DFT results

Compound & Space group & Method & Remark & Formation energy from the elements [eV per atom] \\
\hline
monoclinic AlGa₃NSb₃ & Pm, #6 & optB88-vdW & doubtful: it includes the strain energy of another functional's geometry & -0.11 \\
rhombohedral Cl₆Na₂PbSn & R3, #146 & vdW-DF2 & - & -1.67 \\
tetragonal AuCu₂S₄Si & I-42m, #121 & DFT-HSE06 & doubtful: it includes the strain energy of another functional's geometry & -0.38 \\
monoclinic ordered InP₀.₃₇₅As₀.₅Sb₀.₁₂₅ & Pm, #6 & DFT-r2SCAN & - & -0.34 \\